At the PBEsol level, Ni6CoSi7 (P4/mmm) (remark: without LO-TO splitting) shows a highest zone-center phonon frequency of 385 cm⁻¹.